At the DFT-PBEsol level, ZrRuAuZn (space group Pmmm) shows a volume of 16 Å3/atom. At the PBEsol+SOC level, WMo3Ru4 (space group P-6m2, #187) shows a DOS within ~0.2 eV of E_F of 0.865 states/eV per atom. According to hybrid DFT (HSE06), Rh2In2Sn (space group P-3m1, #164) has a DOS within ~0.2 eV of E_F of 0.338 states/eV per atom. According to evGW0@PBEsol, YSeO3F (space group P21/m, #11) has a calculated lowest direct bandgap of 6.844 eV.